Simulation summary

At the PBEsol level, SnPbSi4CGe5 [R3] (remark: doubtful: the cell and its end members may not have kept one structure) shows a ΔH_mix relative to Sn2Si4CGe5 (R3) and Pb2Si4CGe5 (R3) of 29.55 meV/atom.